Calculated properties

crystal	space group	case	functional	WF [eV]
NaCl-type LaSe	-	(001) facet, thickness t = 18.3 Å	PBE+SOC	2.42
TiNbGe2Si2	C2	(100) surface, 6.4 Å film	revPBE	3.96
hexagonal AuPt	P-6m2	(11-20) facet, thickness t = 5.6 Å	GGA-PBE	5.24
cubic NbO	Pm-3m	(110) facet, thickness t = 6.9 Å	r²SCAN	2.99